Calculated properties

PBE0-D3(BJ) gives gaseous Cu(nacnac)(NH3) (nacnac: N,N'-dimethyl-2,4-pentanediiminato) a shortest centre–ligand Cu–N bond length of 1.923 angstrom, a longest Cu–N distance from central atom to ligand of 2.006 angstrom, an IAO atomic charge at the Cu centre of 0.63 e and an atoms-in-molecules (AIM) charge of the central Cu atom of 0.57 e.